First-principles data

DFT-r2SCAN predicts that monoclinic Fe3Pt2Ni (space group C2/m) (at a pressure of 6 GPa) has a net magnetic moment μ of 1.7 μB per atom.

MACE-MPA-0 (machine-learned potential) predicts that tetragonal Ta7Ni (space group I4/mmm) has a cell volume per atom of 17 Å^3/atom.